DFT results

trigonal GeInTe3 [P-31m, no. 162] by r²SCAN+rVV10 => density ρ 5.94 g/cm^3, ΔE vs. competing phases -27 meV/atom, cohesive energy E_c 3.11 eV per atom
tetragonal cesium tin sulfide (Cs2Sn2S3) [I-4, no. 82] by DFT (r2SCAN) => volume per atom 39 Å3/atom